Simulation summary

[r2SCAN] ordered Zn0.5Cd0.5S0.25Se0.5Te0.25 (#1): bulk modulus = 56 GPa
[HSE06] Ta4CuAu2 (#65): bulk modulus = 209 GPa
[PET-OMAD-S (machine-learned potential)] A15 Zr3Au (Pm-3n): bulk modulus = 118 GPa
[MACE-MPA-0 (machine-learned potential)] AsInO3 (Pna21): bulk modulus = 82 GPa